## Pt₂Pd₄Ge₃ (Amm2, No. 38)
vdW-DF2 results
remark: doubtful: the cell and its end members may not have kept one structure
E_mix (ref. Pt₂Ge and Pd₂Ge, both P-62m): -32.80 meV atom⁻¹